DFT results

formula, space group, system, experimental value, theory, formation energy [eV/atom]
intermetallic CaRhBi, "I4/mmm, tetragonal", treated as non-magnetic, -, DFT (r2SCAN), -0.6
RbCoO2, C222, -, -, r2SCAN+U, -1.3
Cr2V3F12, P2, -, -, r2SCAN+U, -3.0
RbBi2F7, P-3m1, -, -, r2SCAN+rVV10, -2.7
sodium lithium lutetium oxide (NaLiLu2O4), "P2/c, monoclinic", -, -, hybrid DFT (HSE06), -2.9
monoclinic ReO2, P21/c, -, "formation enthalpy = -432.6 kJ/mol (monoclinic, 298 K)", DFT (PBE), -1.4
Sc4Ag2ZnSn2, P-3m1, -, -, DFT (r2SCAN), -0.4
intermetallic FeNi3Be4, "P4/mmm, tetragonal", -, -, DFT (r2SCAN), -0.3
intermetallic Gd2Mg3Tl3, "Cmmm, orthorhombic", -, -, DFT (r2SCAN), -0.3
aluminum thorium telluride (AlThTe), "I4/mmm, tetragonal", -, -, DFT (PBE), -0.7
potassium cobalt chromium fluoride (KCoCrF6), "I-4m2, tetragonal", -, -, DFT (r2SCAN), -2.8
NO3Br, "Cmc2_1, orthorhombic", -, -, vdW-DF2, -0.1
lead vanadium oxide (PbV2O5), "Pmmn, orthorhombic", -, -, r2SCAN+rVV10, -2.4
CaC3Cl2, "P-3m1, trigonal", -, -, r2SCAN+rVV10, -1.4
Bi2MnFeO6, Cm, -, -, r2SCAN+rVV10, -1.6
lithium zinc indium silicide (Li3ZnInSi2), "P6_3mc, hexagonal", -, -, r2SCAN+rVV10, -0.2
Mn2TaAs2F3, "Cm, monoclinic", -, -, r2SCAN+rVV10, -1.6
potassium manganese fluoride (K2Mn3F12), "R3m, rhombohedral", -, -, r2SCAN+U, -2.7
cesium aluminum titanium oxide (CsAlTi2O6), "P-1, triclinic", -, -, r2SCAN+rVV10, -3.2
Sr3BiMn3N3, Fmmm, -, -, DFT (r2SCAN), -0.7
cesium silver fluoride (CsAgF5), "P2_1, monoclinic", -, -, DFT (r2SCAN), -1.7
V5GeB2, "I4/mcm, tetragonal", -, -, DFT (r2SCAN), -0.7
Sc2AlSiB2C2, P3m1, -, -, DFT (r2SCAN), -0.5
Hf2TaAs2Te2, "R-3m, rhombohedral", -, -, r2SCAN+rVV10, -0.8